Compound  Case  Method  Remark  Distance from the Mn solute to the nearest Al atom [Å]  Distance from the Mn solute to the nearest Ru atom [Å]  Atoms-in-molecules (AIM) charge of the Mn solute atom [e]  Local magnetic moment of the Mn solute from Hirshfeld analysis [μB]  V_Vor(Mn solute) [Å3]
Mn in place of Ru at the RuAl(110) / TaN(0001) (WC-type, Ta-terminated) coincidence interface  most stable site, one solute atom per 1.51 nm², matched at 6:10 surface cells, rotated by 24.7°, TaN strained by 1.6% and -0.5%  r2SCAN  an idealized interface, with no sites tried inside the TaN  2.66  2.81  0.13  3.41  14.1